DFT results

ScPdSn (space group P-62m) / r2SCAN, with independent particles / Im(ñ) of the film at 365 nm: 2.74 / film refractive index at 365 nm: 2.64
Ge5Te6 (space group C2/c, no. 15), temperature: 300 / r2SCAN meta-GGA / largest eigenvalue of κ_lat (r2SCAN, phonon BTE, T = 300 K): 0.51 W m-1 K-1 / directionally averaged lattice thermal conductivity κ_l at 300 K for a monoisotopic composition (Peierls–Boltzmann equation, r2SCAN): 0.38 W m-1 K-1 / relative weight of four-phonon processes in the scattering of heat-conducting phonons at 300 K (r2SCAN Boltzmann transport): 15.8 % / κ-weighted median phonon MFP (r2SCAN, BTE, 300 K): 9.7 nm / lattice thermal conductivity κ_a at 300 K from r2SCAN BTE calculations: 0.34 W m-1 K-1 / lattice thermal conductivity along the b axis at 300 K (BTE, r2SCAN): 0.31 W m-1 K-1
MgGa2SnN4(110) surface (space group Pmn2_1, no. 31) / r2SCAN meta-GGA / γ_surf: 1.59 J/m^2
Sc2BiSb (space group R-3m) / r2SCAN meta-GGA / calculated bandgap: 0.00 eV
Cu2CdIn2Se5 (space group Cm, no. 8) / HSE06 hybrid DFT / κ_L along the highest-κ_L direction (BTE, HSE06, 300 K): 5.05 W m-1 K-1
CuCdAuSiSe4 (space group I-4, no. 82) / r2SCAN meta-GGA / calculated bandgap: 0.30 eV
FeZn (space group P4/mmm) / r2SCAN meta-GGA / bulk modulus B: 139 GPa
PtAu (space group P4/mmm, no. 123) / r2SCAN, with independent particles / Im(ñ) of the film at 193 nm: 1.39 / film refractive index at 193 nm: 1.80 / film thickness required to reach an optical density of 3 at 193 nm: 77 nm
ThIr2Si2 (space group P4/nmm, no. 129) / r2SCAN meta-GGA / room-temperature resistivity: 54.3 μΩ-cm
Ho2Rh3Sn5 (space group Cmc2_1, no. 36) / r2SCAN meta-GGA / modulus of rigidity: 45 GPa / E: 119 GPa
KSn2 (space group P-3m1, no. 164) / r2SCAN meta-GGA / theoretical density: 4.17 g/cm^3 / energy relative to the most stable decomposition products: 42 meV atom⁻¹ / atomization energy per atom: 2.68 eV atom⁻¹ / N(E_F): 0.46 per eV per atom
V2SiC (space group P63/mmc) / phonons alone in PBEsol, at 300 K / electronic mean free path ℓ at T = 300 K: 6.2 nm